neutral Al atom interacting with a neutral Os atom in vacuum, head-on approach along the lowest potential curve found, at the stated c.m. energy / scalar-relativistic CCSD(T) (remark: not checked against measurements; lacks spin-orbit coupling, which matters here; a point of its curve is missing) / distance of closest approach at 1 eV 1.786 Å / distance of closest approach at 3 eV 1.698 Å / distance of closest approach at 10 eV 1.529 Å